DFT results

DFT-r2SCAN run on molybdenum (Mo) (Im-3m, #229), interstitial-interstitial B–C complex, 108-atom host supercell (remark: not checked against measurements; the interaction reaches far, so further shells and periodic images may matter) finished: binding energy (of the most stable configuration found, positive if they attract) = 0.405 eV
RPBE on rescaled r2SCAN geometries run on copper dialuminide (CuAl₂) (I4/mcm, #140), substitutional-interstitial Mn-C pair (Mn on the Cu site), θ-type cell of 96 sites, r = 3.99 Å, 1 common host neighbour, 4 Al around C (remark: not checked against measurements; the functionals find different magnetic states; may not be converged with the k-mesh) finished: binding energy (positive if they attract) = 0.008 eV